Computed values

formula & system & method & remark & result \\
\hline
gaseous WFCl5 & name: pentachlorofluorotungsten & G0W0@ωB97X-D3(BJ)//ωB97X-D3(BJ) & not checked against measurements & binding energy of occupied level 1 (counted from the highest, with levels of like energy grouped) 11.3 eV; binding energy of occupied level 2 (counted from the highest, with levels of like energy grouped) 11.6 eV; binding energy of occupied level 3 (counted from the highest, with levels of like energy grouped) 12.0 eV; binding energy of occupied level 4 (counted from the highest, with levels of like energy grouped) 12.4 eV; binding energy of occupied level 5 (counted from the highest, with levels of like energy grouped) 13.0 eV; binding energy of occupied level 6 (counted from the highest, with levels of like energy grouped) 14.0 eV \\
gaseous Ti(NEtMe) & name: (ethylmethylamido)titanium & G0W0@ωB97X-D3(BJ)//ωB97X-D3(BJ) & not checked against measurements; a ground state's spin is unsure & binding energy of occupied level 1 (counted from the highest, with levels of like energy grouped) 6.1 eV; binding energy of occupied level 2 (counted from the highest, with levels of like energy grouped) 6.6 eV; binding energy of occupied level 3 (counted from the highest, with levels of like energy grouped) 7.1 eV; binding energy of occupied level 4 (counted from the highest, with levels of like energy grouped) 8.0 eV; binding energy of occupied level 5 (counted from the highest, with levels of like energy grouped) 10.7 eV; binding energy of occupied level 6 (counted from the highest, with levels of like energy grouped) 12.3 eV \\
gaseous MoFCl2 & name: dichlorofluoromolybdenum & G0W0@ωB97X-D3(BJ)//ωB97X-D3(BJ) & not checked against measurements & binding energy of occupied level 1 (counted from the highest, with levels of like energy grouped) 9.5 eV; binding energy of occupied level 2 (counted from the highest, with levels of like energy grouped) 9.6 eV; binding energy of occupied level 3 (counted from the highest, with levels of like energy grouped) 10.0 eV; binding energy of occupied level 4 (counted from the highest, with levels of like energy grouped) 12.3 eV; binding energy of occupied level 5 (counted from the highest, with levels of like energy grouped) 12.6 eV; binding energy of occupied level 6 (counted from the highest, with levels of like energy grouped) 12.8 eV \\
gaseous Si(vinyl)Cl2 & name: dichloro(vinyl)silicon & G0W0@ωB97X-D3(BJ)//ωB97X-D3(BJ) & not checked against measurements & binding energy of occupied level 1 (counted from the highest, with levels of like energy grouped) 8.6 eV; binding energy of occupied level 2 (counted from the highest, with levels of like energy grouped) 11.0 eV; binding energy of occupied level 3 (counted from the highest, with levels of like energy grouped) 12.0 eV; binding energy of occupied level 4 (counted from the highest, with levels of like energy grouped) 12.2 eV; binding energy of occupied level 5 (counted from the highest, with levels of like energy grouped) 13.0 eV; binding energy of occupied level 6 (counted from the highest, with levels of like energy grouped) 13.1 eV \\
gaseous Ge(GeH3)Cl3 & name: trichloro(germyl)germane & G0W0@ωB97X-D3(BJ)//ωB97X-D3(BJ) & - & binding energy of occupied level 1 (counted from the highest, with levels of like energy grouped) 10.8 eV; binding energy of occupied level 2 (counted from the highest, with levels of like energy grouped) 11.8 eV; binding energy of occupied level 3 (counted from the highest, with levels of like energy grouped) 12.4 eV; binding energy of occupied level 4 (counted from the highest, with levels of like energy grouped) 13.2 eV; binding energy of occupied level 5 (counted from the highest, with levels of like energy grouped) 13.5 eV; binding energy of occupied level 6 (counted from the highest, with levels of like energy grouped) 14.2 eV \\
gaseous Mo(OH)3 & name: trihydroxomolybdenum & G0W0@ωB97X-D3(BJ)//ωB97X-D3(BJ) & not checked against measurements & binding energy of occupied level 1 (counted from the highest, with levels of like energy grouped) 8.4 eV; binding energy of occupied level 2 (counted from the highest, with levels of like energy grouped) 8.4 eV; binding energy of occupied level 3 (counted from the highest, with levels of like energy grouped) 8.8 eV; binding energy of occupied level 4 (counted from the highest, with levels of like energy grouped) 11.5 eV; binding energy of occupied level 5 (counted from the highest, with levels of like energy grouped) 11.8 eV; binding energy of occupied level 6 (counted from the highest, with levels of like energy grouped) 11.9 eV \\
gaseous ZrCl4(thf) & name: tetrachloro(tetrahydrofuran)zirconium & G0W0@ωB97X-D3(BJ)//ωB97X-D3(BJ) & not checked against measurements & binding energy of occupied level 1 (counted from the highest, with levels of like energy grouped) 11.0 eV; binding energy of occupied level 2 (counted from the highest, with levels of like energy grouped) 11.4 eV; binding energy of occupied level 3 (counted from the highest, with levels of like energy grouped) 11.5 eV; binding energy of occupied level 4 (counted from the highest, with levels of like energy grouped) 11.6 eV; binding energy of occupied level 5 (counted from the highest, with levels of like energy grouped) 11.9 eV; binding energy of occupied level 6 (counted from the highest, with levels of like energy grouped) 12.3 eV \\
gaseous AsH2(NEt2) & name: (diethylamino)arsine & G0W0@ωB97X-D3(BJ)//ωB97X-D3(BJ) & - & binding energy of occupied level 1 (counted from the highest, with levels of like energy grouped) 8.5 eV; binding energy of occupied level 2 (counted from the highest, with levels of like energy grouped) 9.8 eV; binding energy of occupied level 3 (counted from the highest, with levels of like energy grouped) 11.8 eV; binding energy of occupied level 4 (counted from the highest, with levels of like energy grouped) 12.2 eV; binding energy of occupied level 5 (counted from the highest, with levels of like energy grouped) 12.5 eV; binding energy of occupied level 6 (counted from the highest, with levels of like energy grouped) 12.9 eV \\
gaseous NbH2 & name: niobium dihydride & G0W0@ωB97X-D3(BJ)//ωB97X-D3(BJ) & not checked against measurements & binding energy of occupied level 1 (counted from the highest, with levels of like energy grouped) 7.8 eV; binding energy of occupied level 2 (counted from the highest, with levels of like energy grouped) 8.0 eV; binding energy of occupied level 3 (counted from the highest, with levels of like energy grouped) 10.0 eV; binding energy of occupied level 4 (counted from the highest, with levels of like energy grouped) 10.3 eV; binding energy of occupied level 5 (counted from the highest, with levels of like energy grouped) 10.8 eV; binding energy of occupied level 6 (counted from the highest, with levels of like energy grouped) 11.1 eV \\
gaseous TaCl4(OMe) & name: tetrachloro(methoxo)tantalum & G0W0@ωB97X-D3(BJ)//ωB97X-D3(BJ) & not checked against measurements & binding energy of occupied level 1 (counted from the highest, with levels of like energy grouped) 11.1 eV; binding energy of occupied level 2 (counted from the highest, with levels of like energy grouped) 11.6 eV; binding energy of occupied level 3 (counted from the highest, with levels of like energy grouped) 11.9 eV; binding energy of occupied level 4 (counted from the highest, with levels of like energy grouped) 12.0 eV; binding energy of occupied level 5 (counted from the highest, with levels of like energy grouped) 12.8 eV; binding energy of occupied level 6 (counted from the highest, with levels of like energy grouped) 13.1 eV \\
gaseous GeCl3(StBu) & name: (tert-butanethiolato)trichlorogermane & G0W0@ωB97X-D3(BJ)//ωB97X-D3(BJ) & - & binding energy of occupied level 1 (counted from the highest, with levels of like energy grouped) 9.8 eV; binding energy of occupied level 2 (counted from the highest, with levels of like energy grouped) 11.1 eV; binding energy of occupied level 3 (counted from the highest, with levels of like energy grouped) 11.8 eV; binding energy of occupied level 4 (counted from the highest, with levels of like energy grouped) 12.4 eV; binding energy of occupied level 5 (counted from the highest, with levels of like energy grouped) 12.8 eV; binding energy of occupied level 6 (counted from the highest, with levels of like energy grouped) 13.5 eV \\
gaseous MoO2Cl(OtBu) & name: (tert-butoxo)chlorodioxomolybdenum & G0W0@ωB97X-D3(BJ)//ωB97X-D3(BJ) & not checked against measurements & binding energy of occupied level 1 (counted from the highest, with levels of like energy grouped) 11.2 eV; binding energy of occupied level 2 (counted from the highest, with levels of like energy grouped) 11.4 eV; binding energy of occupied level 3 (counted from the highest, with levels of like energy grouped) 11.5 eV; binding energy of occupied level 4 (counted from the highest, with levels of like energy grouped) 11.9 eV; binding energy of occupied level 5 (counted from the highest, with levels of like energy grouped) 12.6 eV; binding energy of occupied level 6 (counted from the highest, with levels of like energy grouped) 13.2 eV \\
gaseous Sb(OEt)3 & name: triethoxoantimony & G0W0@ωB97X-D3(BJ)//ωB97X-D3(BJ) & - & binding energy of occupied level 1 (counted from the highest, with levels of like energy grouped) 9.7 eV \\
gaseous CuH2 & name: copper dihydride & G0W0@ωB97X-D3(BJ)//ωB97X-D3(BJ) & not checked against measurements & binding energy of occupied level 1 (counted from the highest, with levels of like energy grouped) 9.8 eV; binding energy of occupied level 2 (counted from the highest, with levels of like energy grouped) 10.5 eV; binding energy of occupied level 3 (counted from the highest, with levels of like energy grouped) 11.2 eV; binding energy of occupied level 4 (counted from the highest, with levels of like energy grouped) 11.6 eV; binding energy of occupied level 5 (counted from the highest, with levels of like energy grouped) 11.9 eV; binding energy of occupied level 6 (counted from the highest, with levels of like energy grouped) 12.3 eV \\
gaseous SbS & name: antimony monosulfide & G0W0@ωB97X-D3(BJ)//ωB97X-D3(BJ) & not checked against measurements & binding energy of occupied level 1 (counted from the highest, with levels of like energy grouped) 7.6 eV; binding energy of occupied level 2 (counted from the highest, with levels of like energy grouped) 9.8 eV; binding energy of occupied level 3 (counted from the highest, with levels of like energy grouped) 10.3 eV; binding energy of occupied level 4 (counted from the highest, with levels of like energy grouped) 10.7 eV; binding energy of occupied level 5 (counted from the highest, with levels of like energy grouped) 11.1 eV; binding energy of occupied level 6 (counted from the highest, with levels of like energy grouped) 15.7 eV \\
gaseous GeMe3(OAc) & name: (acetato)trimethylgermane & G0W0@ωB97X-D3(BJ)//ωB97X-D3(BJ) & - & binding energy of occupied level 1 (counted from the highest, with levels of like energy grouped) 10.2 eV; binding energy of occupied level 2 (counted from the highest, with levels of like energy grouped) 10.6 eV; binding energy of occupied level 3 (counted from the highest, with levels of like energy grouped) 10.8 eV; binding energy of occupied level 4 (counted from the highest, with levels of like energy grouped) 11.5 eV; binding energy of occupied level 5 (counted from the highest, with levels of like energy grouped) 11.8 eV; binding energy of occupied level 6 (counted from the highest, with levels of like energy grouped) 13.5 eV \\
gaseous BEtCl & name: chloro(ethyl)boron & G0W0@ωB97X-D3(BJ)//ωB97X-D3(BJ) & not checked against measurements & binding energy of occupied level 1 (counted from the highest, with levels of like energy grouped) 8.2 eV; binding energy of occupied level 2 (counted from the highest, with levels of like energy grouped) 12.0 eV; binding energy of occupied level 3 (counted from the highest, with levels of like energy grouped) 12.3 eV; binding energy of occupied level 4 (counted from the highest, with levels of like energy grouped) 12.7 eV; binding energy of occupied level 5 (counted from the highest, with levels of like energy grouped) 12.7 eV; binding energy of occupied level 6 (counted from the highest, with levels of like energy grouped) 12.9 eV \\
gaseous Mo(iPrCp)H2 & name: dihydrido(isopropylcyclopentadienyl)molybdenum & G0W0@ωB97X-D3(BJ)//ωB97X-D3(BJ) & not checked against measurements & binding energy of occupied level 1 (counted from the highest, with levels of like energy grouped) 7.6 eV; binding energy of occupied level 2 (counted from the highest, with levels of like energy grouped) 8.0 eV; binding energy of occupied level 3 (counted from the highest, with levels of like energy grouped) 8.5 eV; binding energy of occupied level 4 (counted from the highest, with levels of like energy grouped) 8.9 eV; binding energy of occupied level 5 (counted from the highest, with levels of like energy grouped) 9.3 eV; binding energy of occupied level 6 (counted from the highest, with levels of like energy grouped) 9.4 eV \\
gaseous MoH3 & name: molybdenum trihydride & G0W0@ωB97X-D3(BJ)//ωB97X-D3(BJ) & not checked against measurements & binding energy of occupied level 1 (counted from the highest, with levels of like energy grouped) 9.0 eV; binding energy of occupied level 2 (counted from the highest, with levels of like energy grouped) 9.2 eV; binding energy of occupied level 3 (counted from the highest, with levels of like energy grouped) 11.0 eV; binding energy of occupied level 4 (counted from the highest, with levels of like energy grouped) 11.4 eV; binding energy of occupied level 5 (counted from the highest, with levels of like energy grouped) 11.4 eV; binding energy of occupied level 6 (counted from the highest, with levels of like energy grouped) 11.7 eV \\
gaseous Ge(CH2Ph)Cl3 & name: (benzyl)trichlorogermane & G0W0@ωB97X-D3(BJ)//ωB97X-D3(BJ) & - & binding energy of occupied level 1 (counted from the highest, with levels of like energy grouped) 9.1 eV; binding energy of occupied level 2 (counted from the highest, with levels of like energy grouped) 9.5 eV; binding energy of occupied level 3 (counted from the highest, with levels of like energy grouped) 11.6 eV; binding energy of occupied level 4 (counted from the highest, with levels of like energy grouped) 11.8 eV; binding energy of occupied level 5 (counted from the highest, with levels of like energy grouped) 12.4 eV; binding energy of occupied level 6 (counted from the highest, with levels of like energy grouped) 12.5 eV \\
gaseous BiI3 & name: bismuth triiodide & G0W0@ωB97X-D3(BJ)//ωB97X-D3(BJ) & - & binding energy of occupied level 1 (counted from the highest, with levels of like energy grouped) 9.5 eV \\
gaseous SiMe2(NHSiMe3) & name: dimethyl(trimethylsilylamido)silicon & G0W0@ωB97X-D3(BJ)//ωB97X-D3(BJ) & not checked against measurements & binding energy of occupied level 1 (counted from the highest, with levels of like energy grouped) 7.0 eV; binding energy of occupied level 2 (counted from the highest, with levels of like energy grouped) 9.6 eV; binding energy of occupied level 3 (counted from the highest, with levels of like energy grouped) 10.0 eV; binding energy of occupied level 4 (counted from the highest, with levels of like energy grouped) 10.8 eV; binding energy of occupied level 5 (counted from the highest, with levels of like energy grouped) 11.0 eV; binding energy of occupied level 6 (counted from the highest, with levels of like energy grouped) 11.3 eV \\
gaseous VH(NHMe)3 & name: hydridotris(methylamido)vanadium & G0W0@ωB97X-D3(BJ)//ωB97X-D3(BJ) & not checked against measurements & binding energy of occupied level 1 (counted from the highest, with levels of like energy grouped) 7.7 eV; binding energy of occupied level 2 (counted from the highest, with levels of like energy grouped) 8.5 eV; binding energy of occupied level 3 (counted from the highest, with levels of like energy grouped) 8.9 eV; binding energy of occupied level 4 (counted from the highest, with levels of like energy grouped) 9.1 eV; binding energy of occupied level 5 (counted from the highest, with levels of like energy grouped) 9.5 eV; binding energy of occupied level 6 (counted from the highest, with levels of like energy grouped) 9.8 eV \\
gaseous MoCl(OMe) & name: chloro(methoxo)molybdenum & G0W0@ωB97X-D3(BJ)//ωB97X-D3(BJ) & not checked against measurements & binding energy of occupied level 1 (counted from the highest, with levels of like energy grouped) 8.0 eV; binding energy of occupied level 2 (counted from the highest, with levels of like energy grouped) 8.4 eV; binding energy of occupied level 3 (counted from the highest, with levels of like energy grouped) 9.3 eV; binding energy of occupied level 4 (counted from the highest, with levels of like energy grouped) 11.0 eV; binding energy of occupied level 5 (counted from the highest, with levels of like energy grouped) 11.2 eV; binding energy of occupied level 6 (counted from the highest, with levels of like energy grouped) 11.3 eV \\
gaseous Ru(Me-amd)2 & name: bis(N,N'-dimethylacetamidinato)ruthenium & G0W0@ωB97X-D3(BJ)//ωB97X-D3(BJ) & not checked against measurements & binding energy of occupied level 1 (counted from the highest, with levels of like energy grouped) 6.3 eV; binding energy of occupied level 2 (counted from the highest, with levels of like energy grouped) 6.8 eV; binding energy of occupied level 3 (counted from the highest, with levels of like energy grouped) 6.8 eV; binding energy of occupied level 4 (counted from the highest, with levels of like energy grouped) 7.1 eV; binding energy of occupied level 5 (counted from the highest, with levels of like energy grouped) 7.4 eV; binding energy of occupied level 6 (counted from the highest, with levels of like energy grouped) 7.6 eV \\
gaseous InH(NMe2) & name: (dimethylamido)hydridoindium & G0W0@ωB97X-D3(BJ)//ωB97X-D3(BJ) & not checked against measurements & binding energy of occupied level 1 (counted from the highest, with levels of like energy grouped) 7.8 eV; binding energy of occupied level 2 (counted from the highest, with levels of like energy grouped) 8.0 eV; binding energy of occupied level 3 (counted from the highest, with levels of like energy grouped) 10.3 eV; binding energy of occupied level 4 (counted from the highest, with levels of like energy grouped) 10.9 eV; binding energy of occupied level 5 (counted from the highest, with levels of like energy grouped) 12.8 eV; binding energy of occupied level 6 (counted from the highest, with levels of like energy grouped) 12.8 eV \\
gaseous HfCl3(OSiH3) & name: trichloro(siloxo)hafnium & G0W0@ωB97X-D3(BJ)//ωB97X-D3(BJ) & not checked against measurements & binding energy of occupied level 1 (counted from the highest, with levels of like energy grouped) 11.9 eV; binding energy of occupied level 2 (counted from the highest, with levels of like energy grouped) 12.0 eV; binding energy of occupied level 3 (counted from the highest, with levels of like energy grouped) 12.5 eV; binding energy of occupied level 4 (counted from the highest, with levels of like energy grouped) 12.8 eV; binding energy of occupied level 5 (counted from the highest, with levels of like energy grouped) 13.3 eV; binding energy of occupied level 6 (counted from the highest, with levels of like energy grouped) 13.8 eV \\
gaseous HfCp & name: (cyclopentadienyl)hafnium & G0W0@ωB97X-D3(BJ)//ωB97X-D3(BJ) & not checked against measurements & binding energy of occupied level 1 (counted from the highest, with levels of like energy grouped) 6.0 eV; binding energy of occupied level 2 (counted from the highest, with levels of like energy grouped) 6.0 eV; binding energy of occupied level 3 (counted from the highest, with levels of like energy grouped) 6.5 eV; binding energy of occupied level 4 (counted from the highest, with levels of like energy grouped) 9.5 eV; binding energy of occupied level 5 (counted from the highest, with levels of like energy grouped) 13.5 eV; binding energy of occupied level 6 (counted from the highest, with levels of like energy grouped) 13.8 eV \\
gaseous Hf(NMe2)3(OAc) & name: (acetato)tris(dimethylamido)hafnium & G0W0@ωB97X-D3(BJ)//ωB97X-D3(BJ) & not checked against measurements & binding energy of occupied level 1 (counted from the highest, with levels of like energy grouped) 7.8 eV; binding energy of occupied level 2 (counted from the highest, with levels of like energy grouped) 8.3 eV; binding energy of occupied level 3 (counted from the highest, with levels of like energy grouped) 10.8 eV; binding energy of occupied level 4 (counted from the highest, with levels of like energy grouped) 11.1 eV; binding energy of occupied level 5 (counted from the highest, with levels of like energy grouped) 11.4 eV; binding energy of occupied level 6 (counted from the highest, with levels of like energy grouped) 11.4 eV \\
gaseous Si(SiMe3)F3 & name: trifluoro(trimethylsilyl)silane & G0W0@ωB97X-D3(BJ)//ωB97X-D3(BJ) & - & binding energy of occupied level 1 (counted from the highest, with levels of like energy grouped) 10.8 eV; binding energy of occupied level 2 (counted from the highest, with levels of like energy grouped) 11.6 eV; binding energy of occupied level 3 (counted from the highest, with levels of like energy grouped) 14.1 eV; binding energy of occupied level 4 (counted from the highest, with levels of like energy grouped) 14.3 eV; binding energy of occupied level 5 (counted from the highest, with levels of like energy grouped) 14.9 eV; binding energy of occupied level 6 (counted from the highest, with levels of like energy grouped) 15.1 eV \\
gaseous Zr(OiPr) & name: isopropoxozirconium & G0W0@ωB97X-D3(BJ)//ωB97X-D3(BJ) & not checked against measurements & binding energy of occupied level 1 (counted from the highest, with levels of like energy grouped) 5.8 eV; binding energy of occupied level 2 (counted from the highest, with levels of like energy grouped) 6.3 eV; binding energy of occupied level 3 (counted from the highest, with levels of like energy grouped) 6.7 eV; binding energy of occupied level 4 (counted from the highest, with levels of like energy grouped) 11.1 eV; binding energy of occupied level 5 (counted from the highest, with levels of like energy grouped) 13.3 eV; binding energy of occupied level 6 (counted from the highest, with levels of like energy grouped) 13.9 eV \\
gaseous FeCp(SiH3)(CO) & name: carbonyl(cyclopentadienyl)(silyl)iron & G0W0@ωB97X-D3(BJ)//ωB97X-D3(BJ) & not checked against measurements & binding energy of occupied level 1 (counted from the highest, with levels of like energy grouped) 8.1 eV; binding energy of occupied level 2 (counted from the highest, with levels of like energy grouped) 8.1 eV; binding energy of occupied level 3 (counted from the highest, with levels of like energy grouped) 8.2 eV; binding energy of occupied level 4 (counted from the highest, with levels of like energy grouped) 8.6 eV; binding energy of occupied level 5 (counted from the highest, with levels of like energy grouped) 8.8 eV; binding energy of occupied level 6 (counted from the highest, with levels of like energy grouped) 9.5 eV \\